First-principles data

compound  space group  case  theory  remark  result
Sn₃SiO₈  P4̄m2  -  MVS  -  CBM effective mass 0.41 m0
SrMgAu₅  I4̄m2  -  PET-OMAD-S (machine-learned potential)  -  G_H 30.08 GPa; VRH Young's modulus 81.84 GPa; stiffness matrix element C11 142.2 GPa; stiffness matrix element C12 86.52 GPa; stiffness matrix element C13 62.89 GPa; stiffness matrix element C33 171.8 GPa
SrCu₂GeS₄  P3₂21  neutral S_Cu, 24-atom simulation cell, with respect to the elemental phases  DFT (PBEsol)  -  formation energy E_f 1.58 eV
AlBSb₂  I4̄2d  -  HSE06 hybrid DFT  -  volume 24.6 Å^3/atom
CoAl₄  I4/mmm  Si_Al (12-fold site), 1 out of 36  DFT-LDA  doubtful: it includes the strain energy of another functional's geometry  energy of substitution 0.38 eV
Ir₅Rh₄(001) surface  I4/mmm  d_slab = 7.6 Å  HSEsol  -  workfunction 5.64 eV
CsRb₃Pd₂H₄  Amm2  -  HSE06 hybrid DFT  -  computed bandgap 1.64 eV
Rb₂PdF₅  P4/mmm  neutral Fᵢ, 32-atom simulation cell, with respect to the elemental phases  r2SCAN meta-GGA  -  formation energy E_f -1.21 eV
Rb₂PtBr₂I₄  I4/mmm  Se_Br, 1 out of 8  DFT (PBEsol)  -  net spin magnetic moment per cell 1.005 μ_B; maximum local spin moment 0.480 μ_B
LaYSbO₂  I4mm  -  HSE06 hybrid DFT  -  computed bandgap 0.00 eV
Mg3Y3PdAuCu  P3  neutral Y-on-Mg antisite, 27-atom cell  r2SCAN+SOC  -  electronic DOS in a window of about ±0.4 eV centered on the Fermi energy 0.724 states/eV per atom
RbNaHg₂Br₆(112̄0) surface  R3̄  d_slab = 3.6 Å  HSE12s+SOC  doubtful: the cells may differ in a second way, such as a distortion that only some of them made, so their differences needn't come from the stated change  conduction band minimum below the vacuum level 3.06 eV